Calculated properties

| crystal | symmetry | theory | remark | result |
|---|---|---|---|---|
| LiIn5Se8 | F-43m, no. 216 | G0W0 with the Wannier-Mott model (from r²SCAN) | - | energy of the lowest direct exciton by G0W0 and the Bethe-Salpeter equation 0.90 eV |
| KCuO2 (potassium cuprate(III)) | Cmcm, no. 63 | G0W0 with the Bethe-Salpeter equation (from r²SCAN) | - | energy of the lowest direct exciton by G0W0 and the Bethe-Salpeter equation 1.57 eV; calculated binding energy of the exciton that the optical gap counts 2.09 eV |
| ZrO2 | P-3m1 | G0W0 with the Bethe-Salpeter equation (from r²SCAN) | - | energy of the lowest direct exciton by G0W0 and the Bethe-Salpeter equation 5.69 eV; calculated binding energy of the exciton that the optical gap counts 0.92 eV |
| fergusonite-type samarium tantalate | - | G0W0 with the Bethe-Salpeter equation (from r²SCAN) | 4f levels left out | energy of the lowest direct exciton by G0W0 and the Bethe-Salpeter equation 5.48 eV; calculated binding energy of the exciton that the optical gap counts 0.99 eV |